Q: What does r²SCAN+rVV10 give for Na2ScInBr6 (Cmc21)?
A: The formation energy per atom is -1.61 eV atom⁻¹.

Task: estimate the r²SCAN+rVV10 result for KAs$_4$O$_6$F (C2/m, #12).
Answer: formation energy per atom -1.55 eV atom⁻¹

Task: estimate the r²SCAN+rVV10 result for Rb$_2$SnO$_2$ (P2$_1$2$_1$2$_1$, #19).
Answer: formation energy per atom -1.57 eV atom⁻¹

Q: What does DFT (r2SCAN) give for TaRuIrSi (C2/m, #12)?
A: The formation energy per atom is -0.64 eV atom⁻¹.

Q: What does r²SCAN+D4 give for LaAlGeI$_2$ (R3m, #160)?
A: The formation energy per atom is -0.97 eV atom⁻¹.

Task: estimate the DFT (PBE) result for MnFe$_2$P (I$\bar{4}$, #82).
Answer: formation energy per atom -0.35 eV atom⁻¹

Task: estimate the DFT (r2SCAN) result for CuAgKSe2 (I-4m2).
Answer: formation energy per atom -0.53 eV atom⁻¹

Q: What does r²SCAN+rVV10 give for LaBiOSe$_2$ (R$\bar{3}$m, #166)?
A: The formation energy per atom is -1.92 eV atom⁻¹.